| Crystal | Symmetry | Case | Functional | Remark | net magnetization [μ_B/atom] | lab value |
|---|---|---|---|---|---|---|
| Ni$_2$Fe | P$\bar{6}$2m | (10$\bar{1}$0) face, 5.9 Å thick layer | DFT-r2SCAN | - | 1.48 | - |
| epsilon-HFeO$_2$ | - | (100) face, 8.3 Å thick layer | DFT-r2SCAN | - | 1.25 | - |
| Cr$_2$La$_2$CSi$_2$ | I4/mmm | (100) face, 6.0 Å thick layer | DFT-r2SCAN | doubtful | 0.51 | - |
| SnNiMn | F$\bar{4}$3m | (110) face, 10.2 Å thick layer | r2SCAN+rVV10 | - | 1.35 | - |
| CoAlGe | P4/nmm | (100) surface, 5.8 Å film | DFT (LDA) | - | 0.08 | - |
| CoNi4 | I4/m | - | mBEEF | - | 0.95 | - |
| Al$_5$Fe$_3$ | P4/mmm | (110) face, 10.4 Å thick layer | r2SCAN+rVV10 | doubtful | 0.35 | - |
| Ni$_2$TmP$_2$ | I4/mmm | (100) face, 3.8 Å thick layer | DFT-PBEsol | - | 0.27 | - |
| CoSb$_2$O$_3$Br$_2$ | P$\bar{1}$ | - | vdW-DF2 | not the ground state | 0.38 | - |
| Nb$_2$Ta$_2$Hf | - | (0001) film, ~10 Å thick, indexed on the ordered crystal's axes, outermost Ta replaced by V | rev-vdW-DF2 | - | 0.28 | - |
| zircon-type holmium(III) phosphate | - | (110) face, 4.9 Å thick layer | r2SCAN+SOC | - | 0.66 | - |
| iron diindium tetraselenide (FeIn$_2$Se$_4$) | I$\bar{4}$2m | - | MS-B86bl | - | 0.57 | - |
| TlMoOCl$_4$ | C2 | sheet, 2-layer slab | DFT (LDA) | doubtful | 0.10 | - |
| AlCrTi$_4$N$_2$ | P$\bar{6}$m2 | (11$\bar{2}$0) face, 7.3 Å thick layer | DFT-HSE06 | doubtful | 0.23 | - |
| AlFeRuTi | F$\bar{4}$3m | (110) face, 4.2 Å thick layer | DFT (LDA) | - | 0.37 | - |
| ZnAgGd$_2$ | P4/mmm | (110) face, 7.6 Å thick layer | DFT-PBEsol | - | 3.66 | - |
| MnNi4 | C2/m | - | vdW-DF2 | - | 0.72 | Ni0.8Mn0.2 (alloy): saturation moment per atom 0.43 μB (96 K, at elevated temperature, not extrapolated to 0 K, magnetization) |
| CrCo$_2$S$_4$ | P$\bar{4}$2m | - | optPBE-vdW | - | 0.26 | - |
| PdMnTe$_4$ | - | (010) film, ~8 Å slab cut parallel to {11-20} of the hexagonal parent structure, with Fe occupying the outermost Mn sites | HSE12s | - | 0.53 | - |
| SrAgCrTe3 | P21/m | (010) surface, 8.4 Å film | HSEsol | - | 0.50 | - |
| dysprosium orthovanadate (DyVO$_4$) | I4$_1$/a | - | DFT-HSE06 | - | 0.83 | - |
| Al$_2$PdTi$_3$ | - | (100) film, approximately 10 Å in thickness, {110}-oriented in the parent tetragonal frame, indium in place of the outermost aluminum | DFT-r2SCAN | doubtful | 0.29 | - |
| In$_2$Ni$_9$La | P4/mbm | (100) face, 12.3 Å thick layer | DFT-PBEsol | - | 0.17 | - |
| Mn2Zr2CGe2 | I4/mmm | - | DFT (LDA) | - | 0.44 | - |